Within PET-OMat-S+D3(BJ) (machine-learned potential), As2 Pb1 Sn1 (space group #160) (remark: without LO-TO splitting) is found to have a highest Γ-point phonon frequency of 238 cm-1.

ordered ZnSn$_{0.5}$Ge$_{0.5}$N$_2$ (space group #7) (at 5 GPa) was studied in PBE, where its a equals 5.339 Å, its b-axis lattice constant equals 5.654 Å, its lattice parameter c equals 8.458 Å, its ρ equals 6.337 g/cm^3, its average nearest-neighbor distance equals 1.934 Å and its minimum first-shell distance around Ge equals 1.867 Å.

Co2PdMn (space group P21/m) was studied in r2SCAN, where its calculated bandgap equals 0.0 eV.

Within PBE, Ge1 In2 O7 Si1 (space group #8) (-1.5% biaxial strain in the (100) plane) is found to have a longest center-to-vertex distance in the In coordination polyhedron of 2.298 Å and a strain along the (100) plane normal of 1.450 %.

ordered ReSe0.5Te1.5 (space group P3m1, trigonal) was studied in rev-vdW-DF2, where its volume equals 24 Å³/atom.

ordered Ga$_{0.4}$Al$_{0.6}$P$_{0.6}$As$_{0.4}$ (space group #8) (-3% biaxial strain in the (100) plane) was studied in PBE, where its a equals 13.14 Å, its b-axis lattice constant equals 3.841 Å, its lattice parameter c equals 9.406 Å, its ρ equals 3.658 g/cm^3, its average nearest-neighbor distance equals 2.365 Å and its minimum first-shell distance around Al equals 2.350 Å.

ordered CuIn$_{0.75}$Ga$_{0.25}$O$_2$ (space group #164) (-0.75% biaxial strain in the (0001) plane) was studied in PBEsol (remark: doubtful), where its hole conductivity effective mass (directional harmonic mean) equals 2.774 m_0.

Within r2SCAN, Al5 B1 N6 (space group #156) is found to have a volume of 10 Å³/atom.